tetragonal Mg3CdTe4 in P-4m2 | r²SCAN+rVV10, harmonic | lowest wavenumber of the cell-doubling phonons calculated with r2SCAN (negative if imaginary) 23 1/cm | max. phonon frequency at q = 0 (r2SCAN, without NAC) 286 1/cm | lowest Γ-point optical phonon frequency (r2SCAN, negative if imaginary) 36 1/cm | average phonon frequency (r2SCAN) 146 1/cm | zero-point energy (r2SCAN) 27.1 meV/atom | edge wavenumber ratio ν_high/ν_low for the first gap in the r2SCAN lattice vibration spectrum (1 in the absence of a gap) 1.09
cubic Cu3HfTe4 in P-43m, (211) surface | r²SCAN+rVV10 | surface formation energy 0.7 J m⁻²
Y3HgC in Imma | PBEsol | electrical resistivity of a square nanowire 8 nm wide at room temperature 119.6 uOhm cm
orthorhombic In3SnI5 in P212121, (102) surface | r²SCAN+rVV10 | surface formation energy 0.2 J m⁻²
orthorhombic HfTiN in Cmmm | r2SCAN | E_f -1.4 eV atom⁻¹
Ca2Ni4In3 in Cmce | r2SCAN | bulk elastic modulus 84 GPa
BaTh2S5 in P21/c | r²SCAN+rVV10 | κ_ph,a (300 K, r2SCAN BTE) 2.28 W m-1 K-1 | lattice thermal cond. κ_latt ∥ b (T = 300 K, r2SCAN, Boltzmann eq.) 2.39 W m-1 K-1 | c-axis phonon thermal conductivity κ_ph at room temperature (Boltzmann transport equation, r²SCAN meta-GGA) 2.08 W m-1 K-1 | mean free path above which phonons carry half of the heat at room temperature (Boltzmann transport, r²SCAN) 49.7 nm | average lattice thermal conductivity κ_L at room temperature without isotope scattering (Boltzmann transport equation, r2SCAN) 2.25 W m-1 K-1 | fractional four-phonon contribution to the inverse lifetime of heat-carrying phonons at room temperature from Boltzmann transport theory at the r2SCAN level 4.6 %
tetragonal MnInAlS4 in I-4 | r²SCAN, with HSE06's ε∞ | ε(0) 8